| Compound | Space group | Theory | Re εr at 633 nm wavelength | Imaginary part of the relative permittivity at 633 nm |
|---|---|---|---|---|
| Au2Ba3P4 | #12 | r2SCAN+rVV10 | 5.9 | 10 |
| Rh2NiFe5 | #139 | r2SCAN | 1.7 | 21 |
| Rh4Ni5V4 | #87 | r2SCAN | 1.3 | 48 |
| SrAu3Al3 | Pmmn | r2SCAN | -12 | 12 |
| TiRh2Cu | Pmmn | r2SCAN | 11 | 23 |
| Pt4RhLa | #65 | r2SCAN | -8.6 | 24 |
| Cu2Pt3Ti2 | #12 | r2SCAN | 6.9 | 22 |
| MgAu5Zn | P4/mmm | r2SCAN | -18 | 7.7 |